{"compound": "amorphous ZrO2", "system": "reaction Zr-O + HCl → Zr-Cl + H-O of one molecule with one Zr-O bond, at one 1.94 Å bond picked for a low transition state and for a low product, with the attacked Zr bonded to 6 O, and the leaving O to 2 Zr at an angle of 150° to the bond", "method": "r2SCAN+rVV10", "remark": "this method missed its lab check on reaction energies; a learned potential made the glass; other bonds change too; the search is unsure in glasses with a metal; the molecule falls apart with no barrier; includes a lasting rearrangement of the glass", "ΔEr with respect to the isolated gas molecule and the empty glass host (exothermic if < 0) [eV]": -0.75}
{"compound": "dissociation of adsorbed N₂ into 2 N adatoms on Rh(111) with NH preadsorbed at 7.9 nm⁻²", "system": "slab cell with a surface area of 1.01 nm²", "method": "r2SCAN+rVV10//rev-vdW-DF2", "remark": "not checked against measurements; the slab's lower magnetic state isn't used", "reaction energy at infinite separation of the adsorbed species [eV]": 1.57}
{"compound": "reaction Mo((CH3)3CN)(N(CH3)2)* → Mo((CH3)3CN)* + N(CH3)2* on Si-terminated hexagonal MoSi2(10-11)", "method": "r2SCAN+rVV10//rev-vdW-DF2", "remark": "this method puts whole depositions too far uphill", "reaction energy at infinite separation of the adsorbed species [eV]": -0.55}
{"compound": "the reaction PtO2* → PtO* + O* on Pt(111)", "method": "RPBE//rev-vdW-DF2", "remark": "this method puts whole depositions too far uphill", "reaction energy at infinite separation of the adsorbed species [eV]": -0.02}
{"compound": "bare Mo(110)", "system": "reaction MoOF4 → MoOF3* + F* at a full inhibitor layer of acetylacetone (enol) (bound by Hacac → C5H7O2* + ½ H2; 3.3 per nm²), less one molecule per cell,, 1.54 nm² cell", "method": "r2SCAN+rVV10", "remark": "not checked against measurements", "ΔEr for forming the adsorbed products from the non-interacting reactants [eV]": -3.31}
{"compound": "the reaction HCO* → CH* + O* on Si-terminated C54-TiSi2(111)", "method": "rev-vdW-DF2", "remark": "not checked against measurements", "reaction energy at infinite separation of the adsorbed species [eV]": -1.31}
{"compound": "Cu₂O(100) with 5.6 bridging OH/nm² (model of native copper oxide)", "system": "reaction O-[C6H11]* + HfCl4 → O-HfCl3* + [C6H11]Cl at a full inhibitor layer of 3-hexyne (bound by hexyne + H* → C6H11*; 2.8 per nm²), less one molecule per cell,, in-plane cell area 1.43 nm²", "method": "rev-vdW-DF2//r2SCAN+rVV10", "remark": "not checked against measurements; a surface atom is drawn up, over an unknown barrier; other bonds change too", "net reaction energy with reactants and products at infinite separation [eV]": 1.47}
{"compound": "splitting of chemisorbed CH₃CH₂CH₂CH into adsorbed CH₃CH₂CH₂C and a hydrogen adatom on Al-terminated Al₃Ti(110)", "method": "RPBE//rev-vdW-DF2", "remark": "not checked against measurements", "reaction energy at infinite separation of the adsorbed species [eV]": 0.34}
{"compound": "the reaction Ru(dmpd)* + H* → Ru* + Hdmpd* on Ru(0001)", "system": "Hdmpd: 2,4-dimethyl-1,3-pentadiene, dmpd: 2,4-dimethylpentadienyl", "method": "optB88-vdW//rev-vdW-DF2", "remark": "this method puts whole depositions too far uphill", "reaction energy at infinite separation of the adsorbed species [eV]": 0.20}
{"compound": "splitting of chemisorbed SiFI₂ into adsorbed SiI₂ and a fluorine adatom on Si-terminated Mo₃Si(110)", "method": "RPBE//rev-vdW-DF2", "remark": "not checked against measurements", "reaction energy at infinite separation of the adsorbed species [eV]": 0.42}
{"compound": "the reaction Ti(CH3)(NH2)Cl3* → Ti(CH3)(NH)Cl3* + H* on N/Ti-terminated TiN(100)", "method": "optB88-vdW//rev-vdW-DF2", "remark": "this method puts whole depositions too far uphill", "reaction energy at infinite separation of the adsorbed species [eV]": 0.82}
{"compound": "clean tungsten (110) surface", "system": "reaction [S]* + Ru(tmm)(CO)3 → [S]Ru(tmm)(CO)2* + CO (Ru(tmm)(CO)3 = tricarbonyl(trimethylenemethane)ruthenium) at a full inhibitor layer of butanethiol (bound by BuSH → C4H9* + S* + ½ H2; 2.7 per nm²), less one molecule per cell,, in-plane cell area 1.48 nm²", "method": "rev-vdW-DF2//r2SCAN+rVV10", "remark": "not checked against measurements; other bonds change too", "ΔEr for forming the adsorbed products from the non-interacting reactants [eV]": -2.23}